Computed values

| crystal | space group | functional | result |
|---|---|---|---|
| LiCrVO3 | Imm2 | r2SCAN | formation energy per atom -2.35 eV/atom |
| RbAlO2 | I-42d, no. 122 | r2SCAN | D_calc 3.88 g/cm³; decomposition energy (negative if stable) -160 meV atom⁻¹; cohesive energy (E_coh) 5.29 eV/atom |